Computed values

Crystal & Space group & System & Method & Remark & Result \\
\hline
monoclinic HfO2 & P21/c & F on O's site next to interstitial H, on the O site with 4 Hf neighbours at a mean 2.20 Å, net spin 1 μB at charge -1 and 0 μB at charge -2, in a metastable form at charge -1 & HISS & it has rearranged away from the named sites; one charge is never the lowest (negative U); this method missed its lab check & double acceptor level (−/2−) above E_v 5.98 eV; double acceptor level (−/2−) below E_c 0.60 eV \\
magnesium oxide (MgO) & - & substitutional Pb impurity at the Mg site (Pb_Mg) & G0W0 from r²SCAN + r²SCAN relaxation energies & spin-orbit coupling matters here, and is left out; the host's gap may be too narrow; not converged with the cell's size; not checked against measurements & donor level (+/0) above E_v 3.73 eV \\
tetragonal perovskite lead titanate & - & substitutional P impurity at the O site (P_O), 1b site, CN = 1 (Ti), d_avg = 1.76 Å & r²SCAN with HSE06 band edges & an unsure finite-size correction; a lower state may be missing; the host's gap is unsure; this method missed its lab check & transition level (7+/−) above E_v 1.59 eV; transition level (7+/−) below E_c 1.46 eV \\
beta-silicon nitride & - & N interstitial (N_i), total spin moment of 1 μB in the -2 charge state and 0 μB in the -3 charge state, with a metastable structure in the -3 charge state & HISS & one charge is never the lowest (negative U); this method missed its lab check & triple acceptor level (2−/3−) above E_v 4.58 eV; triple acceptor level (2−/3−) below E_c 2.04 eV \\
O_S/V_S complex (vacancy on the opposite side of the layer) in free-standing monolayer 2H-MoS2 & - & - & r²SCAN+rVV10 + SOC & such values missed their lab check & donor level (+/0) above E_v -0.17 eV; donor ionization energy (+/0) 1.90 eV; (+1/0) charge transition level relative to the vacuum level -6.29 eV; acceptor ionization energy (0/−) 1.54 eV; acceptor level (0/−) below E_c 0.19 eV; (0/-1) charge transition level relative to the vacuum level -4.58 eV \\
silicon (Si) & - & vacancy–Cl complex (V_Si–Cl_i), net magnetization 0 μB (q = +1), 1 μB (q = 0) & DFT (r2SCAN) & may be a broken-symmetry spin state; this method missed its lab check & donor level (+/0) above E_v 0.47 eV; donor ionization energy (+/0) 0.30 eV \\
corundum (alumina) & - & Rh interstitial (Rh_i), net magnetization 1 μB (q = +2), 2 μB (q = +1) & DD-r²SCAN & - & double donor level (2+/+) above E_v 4.80 eV; double donor level (2+/+) below E_c 5.35 eV \\
added Na atom in organosilicate glass (SiCOH), methyl-to-silicon ratio 2:3 & - & averaged over the lowest-energy site in each cell & DFT (r2SCAN) & not checked against measurements; the glass is a bond-switching model; charge or spin leaves the guest in some cells & donor level (+/0) above E_v 5.49 eV \\
4H-SiC & P63mc & As on Si's site next to F on C's site, in its lowest form at each charge & DFT (r2SCAN) & not checked against measurements & donor level (+/0) above E_v 2.15 eV; ∂(ε(+1/0) − E_VBM)/∂P 1 meV/GPa; shift per unit pressure of the (+1/0) trap depth measured from the conduction band edge, E_C − E_T 1 meV/GPa \\
α-quartz silica & P3221, trigonal & substitutional As impurity at the O site (As_O), net magnetization 0 μB (q = +1), 1 μB (q = 0) & hybrid DFT (HSE06) & the spin is unsure; a lower state was found & donor level (+/0) above E_v 2.56 eV; donor ionization energy (+/0) 5.27 eV \\
HfZrO4 & P21 & As on Zr's site, an ordered alloy & hybrid DFT (HSE06) & the host's gap may be too narrow; this method missed its lab check & transition level (+/−) above E_v 2.54 eV; transition level (+/−) below E_c 3.21 eV \\
O interstitial in low-density amorphous InGaZnO4 (5.24 g/cm³) & - & site forming a peroxide in charge state 0, one O bonded to Zn (2.11 Å) and In (2.21 Å), the other to Ga (1.90 Å) and In (2.25 Å) & hybrid DFT (HSE06) & a learned potential made the glass; not checked against measurements, and a related check on crystals missed; one site in one model & transition level (0/2−) above E_v 1.39 eV \\
an extra Ba atom in organosilicate glass (SiCOH) with one methyl group to each Si & - & mean over cells' lowest sites & HSE06 on r²SCAN geometries & not checked against measurements; the glass is a bond-switching model & transition level (2+/0) above E_v 4.17 eV \\
In4AsP3 & P-43m & interstitial Zn, an ordered alloy & HSE06 + a hydrogenic model with r²SCAN's band mass & a lower state may be missing; this method missed its lab check & double donor level (2+/+) above E_v 1.12 eV; double donor level (2+/+) below E_c 0.03 eV \\
zinc-blende GeSi & F-43m & interstitial Mn & r²SCAN with HSE06 band edges & a lower state may be missing; less sure for a partly filled d or f shell & donor level (+/0) above E_v 0.72 eV; donor ionization energy (+/0) 0.38 eV \\
aluminum antimonide (AlSb) & - & Ru interstitial (Ru_i) & hybrid DFT (HSE06) & a lower state may be missing; spin-orbit coupling matters here, and is left out; less sure for a partly filled d or f shell; a charge may not be stable; this method missed its lab check & transition level (0/2−) above E_v 1.53 eV; transition level (0/2−) below E_c 0.22 eV \\
O2 on Se's site in free-standing monolayer PdSe2 (pentagonal) & - & - & rev-vdW-DF2 & the same atoms are lower as another defect; such values missed their lab check & donor level (+/0) above E_v -0.60 eV; donor ionization energy (+/0) 1.99 eV; (+1/0) charge transition level relative to the vacuum level -6.20 eV \\
wurtzite beryllium oxide & P63mc, hexagonal & substitutional F impurity at the O site (F_O) & G0W0 from r²SCAN + r²SCAN relaxation energies & the carriers may be the host's own; the host's gap may be too narrow; the carriers probably lie mostly on the host's atoms; not converged with the cell's size; not checked against measurements & transition level (+/−) above E_v 8.88 eV \\
indium phosphide (InP) & - & Ag interstitial (Ag_i) & r²SCAN+rVV10 with HSE06 band edges + a hydrogenic model with r²SCAN's band mass & a lower state may be missing; less sure for a partly filled d or f shell & donor level (+/0) above E_v 1.41 eV; donor ionization energy (+/0) 0.01 eV \\
Ni substituting for Mo in free-standing monolayer 2H-MoSe2 & - & - & dielectric-dependent range-separated hybrid r²SCAN & such values missed their lab check & double acceptor level (−/2−) above E_v 2.27 eV; double acceptor level (−/2−) below E_c 0.17 eV; (-1/-2) charge transition level relative to the vacuum level -3.71 eV \\
Cl substituting for S in free-standing monolayer 2H-WS2 & - & - & hybrid DFT (HSE06) & such values missed their lab check & donor level (+/0) above E_v 1.51 eV; donor ionization energy (+/0) 0.86 eV; (+1/0) charge transition level relative to the vacuum level -4.61 eV; acceptor ionization energy (0/−) 2.42 eV; acceptor level (0/−) below E_c -0.06 eV; (0/-1) charge transition level relative to the vacuum level -3.69 eV \\
lone Se adatom on free-standing phosphorene-like (puckered) monolayer SnSe & - & - & dielectric-dependent range-separated hybrid r²SCAN & one charge is never the lowest in HSE06 (negative U); such values missed their lab check & acceptor ionization energy (0/−) 1.41 eV; acceptor level (0/−) below E_c 0.78 eV; (0/-1) charge transition level relative to the vacuum level -3.67 eV; double acceptor level (−/2−) above E_v 1.36 eV; double acceptor level (−/2−) below E_c 0.83 eV; (-1/-2) charge transition level relative to the vacuum level -3.72 eV \\
interstitial Cl inside the layer of free-standing monolayer BiOCl & - & - & hybrid DFT (HSE06) & the same atoms are lower as another defect; such values missed their lab check & donor level (+/0) above E_v 2.50 eV; donor ionization energy (+/0) 1.27 eV; (+1/0) charge transition level relative to the vacuum level -5.68 eV; acceptor ionization energy (0/−) 3.79 eV; acceptor level (0/−) below E_c -0.02 eV; (0/-1) charge transition level relative to the vacuum level -4.39 eV \\
c-boron phosphide & - & substitutional Sn impurity at the P site (Sn_P) & r²SCAN with HSE06 band edges & this method missed its lab check & acceptor ionization energy (0/−) 0.69 eV; acceptor level (0/−) below E_c 1.27 eV \\
monoclinic zirconia & - & substitutional B impurity at the O site (B_O), Wyckoff position 4e, coordinated by 3 Zr and 1 O at an average distance of 2.21 Å & G0W0 from r²SCAN + r²SCAN relaxation energies & the host's gap may be too narrow; not converged with the cell's size; not checked against measurements & transition level (3+/+) above E_v 3.72 eV \\
wurtzite AlN & P63mc & vacancy of N, net spin 0 μB at charge +1 and 1 μB at charge 0 & DFT (r2SCAN) & this method missed its lab check & donor level (+/0) above E_v 3.61 eV; donor ionization energy (+/0) 1.29 eV \\
isolated Cr adatom on an unsupported hBN monolayer & - & - & r²SCAN+rVV10 & the electrons may not be bound; such values missed their lab check & acceptor ionization energy (0/−) 5.26 eV; (0/-1) charge transition level relative to the vacuum level -0.78 eV \\
monoclinic InAl7N8 & Cm, monoclinic & substitutional Pb impurity at the In site (Pb_In), atomically ordered alloy & r²SCAN with HSE06 band edges & spin-orbit coupling matters here, and is left out; the host's gap may be too narrow; this method missed its lab check & donor level (+/0) above E_v 3.46 eV; donor ionization energy (+/0) 1.07 eV; acceptor ionization energy (0/−) 3.77 eV; acceptor level (0/−) below E_c 0.76 eV \\
α-GeSe & Pnma & Ta on Ge's site & DD-RSH-CAM & spin-orbit coupling matters here, and is left out; less sure for a partly filled d or f shell; a charge may not be stable & double acceptor level (−/2−) above E_v 1.29 eV; double acceptor level (−/2−) below E_c 0.00 eV \\
Se-for-S substitution in a freestanding monolayer of GaS & - & - & r²SCAN+rVV10 & such values missed their lab check & transition level (0/2−) above E_v 3.56 eV; transition level (0/2−) below E_c -0.76 eV; (0/-2) charge transition level relative to the vacuum level -2.93 eV \\
S-doped puckered GeS monolayer, S on the Ge sublattice, free-standing & - & - & rev-vdW-DF2 & the same atoms are lower as another defect; an unsure charge correction; such values missed their lab check & transition level (0/2−) above E_v 1.11 eV; transition level (0/2−) below E_c 0.54 eV; (0/-2) charge transition level relative to the vacuum level -4.04 eV \\
interstitial O in a non-crystalline In-Ga-Zn mixed oxide (In:Ga:Zn = 1:3:6 by moles of metal) & - & at a site where it rests at charge 0 as a peroxide ion, with O bonded to Ga at 2.25 Å, In at 2.27 Å, and O bonded to Ga at 1.92 Å, Zn at 2.03 Å, Zn at 2.27 Å & hybrid DFT (HSE06) & a learned potential made the glass; not checked against measurements, and a related check on crystals missed; one site in one model & transition level (0/2−) above E_v 1.71 eV \\